According to HSE06 ΔSCF on r2SCAN geometries, the phosphorus-tin pair (P_In–Sn_In) in InP (charge +1, atom: P with 3 P at 2.24 Å, part of the defect) (remark: such values missed their lab check, which had only other elements; one k-point can split like atoms by about 0.3 eV) has a core-level P 2p binding-energy shift (relative to the perfect crystal) of 1.89 eV.
At the HSE06 ΔSCF on r2SCAN geometries level, P on Si's site next to a vacancy of Hf in HfSiO4 (I41/amd) (charge -1, atom: P with 4 O at 1.50 to 1.56 Å, part of the defect) (remark: such values missed their lab check, which had only other elements) shows a core-level P 2p binding-energy shift (relative to P on Si's site at charge +1) of -1.15 eV.
At the r2SCAN ΔSCF level, the magnesium-vacancy pair (Mg_Ga–V_Ga) in GaP (charge -2, atom: P with 2 Ga at 2.40 to 2.41 Å, 1 P at 2.42 Å and 1 Mg at 2.69 Å, 1.8 Å from the defect) (remark: such values missed their lab check, which had only other elements; one k-point can split like atoms by about 0.3 eV; less sure, as charge may have moved towards the hole) shows a core-level P 2p binding-energy shift (relative to the perfect crystal) of -0.35 eV and a final-state (screening) part of the P 2p shift (relative to the perfect crystal) of -0.24 eV.